Simulation summary

At the GGA-PBE level, CoZnO3 [R-3] shows a length of lattice vector a of 4.951 Å and a lattice constant c of 13.77 Å.

According to PBE+D3(BJ), Bi₂Sb₂STe₂Se₃ [Cm] has a calculated density of 6.907 g/cm³, an average nearest-neighbor distance ⟨dNN⟩ of 2.878 Å, a length of lattice vector a of 19.42 Å, a unit-cell parameter b of 4.141 Å, a lattice constant c of 7.159 Å and a ∠(a, c) of the conventional cell of 97.89 deg.